First-principles data

| Crystal | System | Functional | Remark | In 3d BE shift vs. mean In BE of the defect-free film [eV] |
|---|---|---|---|---|
| amorphous In-Ga-O with In:Ga = 1:1 | In atom (neighbours O at 2.03, 2.04, 2.06 and 2.11 Å; nearest metal In at 3.24 Å; 2.44 Å from the defect) at an O vacancy (charge +2; the missing O was bonded to 1 In and 2 Ga; nearest metals In at 2.4 Å, Ga at 2.9 Å, In at 3.3 Å, Ga at 3.4 Å and Ga at 3.5 Å) | HSE06 ΔSCF on r2SCAN geometries | not checked against measurements; a learned potential made the glass; includes a lasting rearrangement of the glass; without the cell's charged background, about 0.2 eV higher per unit of positive charge | 0.35 |
| amorphous In-Ga-Zn oxide (In:Ga:Zn = 3:1:2) | In atom (neighbours O at 2.11, 2.12, 2.14 and 2.19 Å; H at 1.82 Å; nearest metal Zn at 2.95 Å; 1.82 Å from the defect) at interstitial H (charge -1; as H on metal; nearest metals In at 1.8 Å, Zn at 2.0 Å, Ga at 2.7 Å, In at 2.8 Å and Zn at 2.9 Å) | HSE06 ΔSCF on r2SCAN geometries | not checked against measurements; a learned potential made the glass; usually not the lowest form at this charge; includes a lasting rearrangement of the glass; without the cell's charged background, about 0.2 eV higher per unit of positive charge | -0.12 |
| amorphous In-Ga-O with In:Ga = 2:1 | In atom (neighbours O at 2.11, 2.12, 2.14 and 2.36 Å; H at 1.78 Å; nearest metal Ga at 3.04 Å; 1.78 Å from the defect) at interstitial H (charge -1; as H on metal; nearest metals In at 1.8 Å, In at 2.0 Å, Ga at 2.4 Å, Ga at 3.3 Å and Ga at 3.6 Å) | r2SCAN ΔSCF | not checked against measurements; a learned potential made the glass; usually not the lowest form at this charge; without the cell's charged background, about 0.2 eV higher per unit of positive charge | -0.03 |
| a-InGaZnO (In:Ga:Zn = 3:2:1) | In atom (with a share of the trapped electrons; neighbours O at 2.22, 2.23, 2.27, 2.43 and 2.58 Å; nearest metal Ga at 2.88 Å; 1.66 Å from the defect) at an O vacancy (charge 0; the missing O was bonded to 1 In and 2 Ga; nearest metals In at 1.7 Å, Ga at 1.8 Å, Ga at 2.6 Å, Ga at 3.1 Å and In at 3.8 Å) | LAK ΔSCF on r2SCAN geometries | not checked against measurements; a learned potential made the glass | 0.26 |
| a-InGaZnO (In:Ga:Zn = 10:1:1) | In atom (neighbours O at 2.09, 2.12, 2.12, 2.13, 2.25 and 2.46 Å; nearest metal In at 3.10 Å; 2.59 Å from the defect) at interstitial H (charge +1; as a hydroxyl; nearest metals In at 2.5 Å, In at 2.6 Å, In at 2.6 Å, In at 2.8 Å and In at 3.1 Å) | LAK ΔSCF on r2SCAN geometries | not checked against measurements; a learned potential made the glass; includes a lasting rearrangement of the glass; without the cell's charged background, about 0.2 eV higher per unit of positive charge | -0.10 |